Calculated properties

Calculations on the reaction SiF3N(CH3)2* → SiF2N(CH3)2* + F* on Si/Ti-terminated Ti5Si3(0001) with rev-vdW-DF2 (remark: the program warned about an electronic state; the barrier may be too low, as DFT didn't follow the whole path) yield a r(Si···F) of the scissile bond in the transition structure of 2.27 Å, an imaginary frequency of the transition state (magnitude, rigid slab) of 96 1/cm, a net charge on the adsorbate at the saddle point (Bader partitioning) of -1.22 e and a ΔZPE‡ (forward) of -0.02 eV.